Simulation summary

According to TASK, tetragonal Ta2LaGe2 in I4/mmm (ε_biax = +1.5% in the (100) plane) has an average DOS within approximately ±0.2 eV of the Fermi level of 0.264 states/eV per atom. At the WC level, monoclinic Ag3W5 in C2/m shows an average DOS within approximately ±0.2 eV of the Fermi level of 0.735 states/eV per atom.